- reaction Ru(acac)2(CO)2* → Ru(CH3C(O)CHC(CH2)O)(acac)(CO)2* + H* on Ru(0001) precovered with 15.7 Zn per nm², 1.59 nm² cell, acac: acetylacetonate: RPBE//rev-vdW-DF2 transition-state level on the energy profile, with the gas-phase reactant as zero 3.18 eV
- the reaction RhCl(CO)2* → RhCl(CO)* + CO* on Rh(111) precovered with 15.9 Zn per nm², 1.01 nm² cell: rev-vdW-DF2 (remark: this method missed its lab check on clean surfaces' barriers) transition-state level on the energy profile, with the gas-phase reactant as zero -1.23 eV, coverage-induced shift of the transition-state energy from its clean-surface value, both relative to the gas phase 2.05 eV
- HI* dissociation into H* and I* on CH2CHCHCH2-covered Mo(110) (CH2CHCHCH2 coverage 1.8 nm⁻²), cell cross-section 1.12 nm^2: optB88-vdW//rev-vdW-DF2 (remark: the same calculation in rev-vdW-DF2 missed its lab check on clean surfaces' barriers; the layer has a lower arrangement that the search missed; any barrier to entering the layer is left out; the saddle is mainly another motion than the bond's breaking) transition-state level on the energy profile, with the gas-phase reactant as zero -0.73 eV
- Zn(C2H5)Cl* → ZnCl* + C2H5* on Ir(111): rev-vdW-DF2 (remark: this method missed its lab check) transition-state level on the energy profile, with the gas-phase reactant as zero -1.28 eV